We ran r²SCAN+rVV10 on BaDy2Se4 (space group Pnma) and found that its electrons per atom (filled shells, Ba 5p) is 6.0, its band centre from the valence band top (filled shells, Ba 5p) is -12.49 eV, its electrons per atom (filled shells, Dy 5d) is 1.8, its electrons per atom (filled shells, Se 4p) is 4.9 and its band centre from the valence band top (filled shells, Se 4p) is -1.85 eV. When Mn₅Pt₆Al (space group Cmmm) is calculated with r2SCAN, the volume is 15 Å³ per atom. When CaScMgIn (space group F4̄3m) is calculated with r2SCAN, the wavelength (dip in reflectance) is 530 nm and the reflectance (dip in reflectance) is 46 %. We ran r²SCAN+U on BaNd₂Mn₂O₇ (space group I4/mmm) and found that its absorption of a small sphere in water (400 to 700 nm) is 9.1 μm²/μm³ and its absorption of a small sphere in water (700 to 1350 nm) is 17 μm²/μm³. When PtCu₂Au (space group P4/mmm) is calculated with r2SCAN, the plasma frequency is 6.96 eV, the rms Fermi velocity is 9.07 ×10⁵ m/s, the resistivity times mean free path is 9.41 ×10⁻¹⁶ Ω m², the lowest plasma frequency is 6.96 eV, the highest plasma frequency is 6.97 eV and the resistivity times mean free path along best axis is 8.90 ×10⁻¹⁶ Ω m². We ran r2SCAN on Rh₄AuAl₅ (space group P4/mmm) and found that its mean interband ε2 from 800 to 2500 nm is 30. We ran r2SCAN on RbBa₂AcF₈ (space group I4̄m2) and found that its volume is 20 Å³ per atom. When ScNbIr2Sb2 (space group Pmn21) is calculated with r2SCAN, the electrons per atom (filled shells, Sb 5s) is 1.5, the band centre from the valence band top (filled shells, Sb 5s) is -10.39 eV, the electrons per atom (filled shells, Sb 5p) is 3.5 and the band centre from the valence band top (filled shells, Sb 5p) is -3.91 eV.